Simulation summary

Task: estimate the GGA-PBEsol result for the (100) face of ordered Sn₀.₂₅Ge₀.₇₅ (P2/m) (20.5 Å thick hydrogen-passivated film) (remark: doubtful: a label or description may not fit the structure that was computed).
Answer: surface energy referenced to the bulk and molecular H₂ 0.293 J/m2

Q: What does PBEsol+D3(BJ) give for the (311) face of diamond cubic Sn (9.9 Å thick hydrogen-passivated film) (remark: doubtful: it includes the strain energy of another functional's geometry)?
A: The surface energy referenced to the bulk and molecular H₂ is 0.724 J/m2.

Task: estimate the r²SCAN result for the (001) face of ordered Sn₀.₅Ge₀.₅ (Pmma) (12.3 Å thick hydrogen-passivated film).
Answer: surface energy referenced to the bulk and molecular H₂ 0.863 J/m2

Q: What does GGA-PBEsol give for the (100) face of Sn₂Si₅ (C2/m) (16.4 Å thick hydrogen-passivated film)?
A: The surface energy referenced to the bulk and molecular H₂ is 0.395 J/m2.

Task: estimate the r2SCAN+rVV10 result for the (110) surface of SnGe2 (Imma) (8.0 Å film, hydrogen-capped) (remark: doubtful: it includes the strain energy of another functional's geometry).
Answer: surface energy referenced to the bulk and molecular H₂ 0.473 J/m2

Q: What does HSE give for the (10-10) surface of Sn2GeSi (P-3m1) (14.6 Å film, hydrogen-capped) (remark: doubtful: it includes the strain energy of another functional's geometry)?
A: The surface energy referenced to the bulk and molecular H₂ is 0.001 J/m2.

Task: estimate the r²SCAN result for the (010) face of ordered Si₀.₅Ge₀.₅ (Cm) (3.9 Å thick hydrogen-passivated film).
Answer: surface energy referenced to the bulk and molecular H₂ 0.221 J/m2

Task: estimate the GGA-PBEsol result for the (001) surface of GeSi5 (P21/m) (9.5 Å film, hydrogen-capped).
Answer: surface energy referenced to the bulk and molecular H₂ 0.152 J/m2

Q: What does PET-OMat-S (machine-learned potential) give for the (100) face of Sn₃Ge₂Si (I4̄m2) (6.5 Å thick hydrogen-passivated film)?
A: The surface energy referenced to the bulk and molecular H₂ is 0.293 J/m2.

Task: estimate the r²SCAN result for the (10-10) surface of Ge5Si (P-62m) (11.9 Å film, hydrogen-capped).
Answer: surface energy referenced to the bulk and molecular H₂ 0.342 J/m2

Q: What does SevenNet-l3i5 (machine-learned potential) give for the (100) face of Ge₂Si₅ (C2/m) (15.7 Å thick hydrogen-passivated film)?
A: The surface energy referenced to the bulk and molecular H₂ is 0.445 J/m2.

Q: What does vdW-DF2 give for the (010) face of SnGe₅ (P2₁/m) (8.2 Å thick hydrogen-passivated film) (remark: doubtful: it includes the strain energy of another functional's geometry)?
A: The surface energy referenced to the bulk and molecular H₂ is 0.451 J/m2.

Q: What does optPBE-vdW give for the (100) face of SnGeSi₄ (I4̄m2) (8.0 Å thick hydrogen-passivated film) (remark: doubtful: it includes the strain energy of another functional's geometry)?
A: The surface energy referenced to the bulk and molecular H₂ is 0.285 J/m2.

Q: What does optB86b-vdW give for the (010) face of ordered Sn₀.₂₅Si₀.₂₅Ge₀.₅ (Pmc2₁) (14.2 Å thick hydrogen-passivated film) (remark: doubtful: it includes the strain energy of another functional's geometry)?
A: The surface energy referenced to the bulk and molecular H₂ is 0.580 J/m2.

Q: What does GGA-PBEsol give for the (100) surface of GeSi2 (P21/m) (11.0 Å film, hydrogen-capped)?
A: The surface energy referenced to the bulk and molecular H₂ is 0.579 J/m2.

Task: estimate the MACE-MPA-0 (machine-learned potential) result for the (110) surface of SiSn (Pnnm) (9.8 Å film, hydrogen-capped).
Answer: surface energy referenced to the bulk and molecular H₂ 0.315 J/m2

Task: estimate the GGA-PBEsol result for the (110) face of ordered Sn₀.₂Ge₀.₈ (I4₁/a) (9.8 Å thick hydrogen-passivated film).
Answer: surface energy referenced to the bulk and molecular H₂ 0.465 J/m2

Task: estimate the MACE-MPA-0 (machine-learned potential) result for the (001) face of ordered Ge₀.₈Si₀.₂ (I4₁/amd) (14.0 Å thick hydrogen-passivated film).
Answer: surface energy referenced to the bulk and molecular H₂ 0.559 J/m2

Task: estimate the r²SCAN result for the (010) face of Sn₃GeSi₂ (Cm) (4.2 Å thick hydrogen-passivated film).
Answer: surface energy referenced to the bulk and molecular H₂ 0.290 J/m2

Task: estimate the DFT-LDA result for the (311) face of diamond cubic Si (13.1 Å thick hydrogen-passivated film) (remark: doubtful: it includes the strain energy of another functional's geometry).
Answer: surface energy referenced to the bulk and molecular H₂ 0.263 J/m2

Q: What does r2SCAN+D3(BJ) give for the (110) face of ordered Ge₀.₇₅Si₀.₂₅ (I4̄2d) (4.0 Å thick hydrogen-passivated film)?
A: The surface energy referenced to the bulk and molecular H₂ is 0.361 J/m2.

Task: estimate the GGA-PBEsol result for the (001) surface of Ge2Si (P2/m) (9.7 Å film, hydrogen-capped).
Answer: surface energy referenced to the bulk and molecular H₂ 0.300 J/m2

Q: What does r2SCAN+SOC give for the (100) face of Si₃Ge₂Sn (I4̄m2) (8.0 Å thick hydrogen-passivated film) (remark: doubtful: it includes the strain energy of another functional's geometry)?
A: The surface energy referenced to the bulk and molecular H₂ is 0.217 J/m2.

Task: estimate the PET-MAD-S 1.6 (machine-learned potential) result for the (001) face of ordered Ge₀.₄Si₀.₆ (C2/c) (9.3 Å thick hydrogen-passivated film).
Answer: surface energy referenced to the bulk and molecular H₂ 0.406 J/m2

Q: What does WC give for the (110) face of SnSi₂Ge₃ (Cmc2₁) (7.9 Å thick hydrogen-passivated film) (remark: doubtful: it includes the strain energy of another functional's geometry)?
A: The surface energy referenced to the bulk and molecular H₂ is 0.276 J/m2.

Task: estimate the MACE-MPA-0 (machine-learned potential) result for the (100) surface of Ge3Si2C (I-4m2) (7.4 Å film, hydrogen-capped).
Answer: surface energy referenced to the bulk and molecular H₂ -0.234 J/m2

Q: What does PBEsol+D3(BJ) give for the (100) face of SnGe₄C (I4̄m2) (5.7 Å thick hydrogen-passivated film) (remark: doubtful: it includes the strain energy of another functional's geometry)?
A: The surface energy referenced to the bulk and molecular H₂ is 0.123 J/m2.